First-principles data

crystal & case & method & r(I-Al) at the TS, bond formed [angstrom] & r(H-F) at the TS, bond formed [angstrom] & interatomic H-I distance in the activated complex (bond cleaved by the reaction) [angstrom] & interatomic F-Al distance in the activated complex (bond cleaved by the reaction) [angstrom] & lower bound on the imaginary frequency of the transition state [cm-1] \\
\hline
α-AlF3(11-20) & ligand transfer F* + HI → I* + HF, which hands I to a top Al atom (originally bonded to 5 F), 1.39 nm² cell & r2SCAN+rVV10 & 2.70 & 1.20 & 1.91 & 1.81 & 518 \\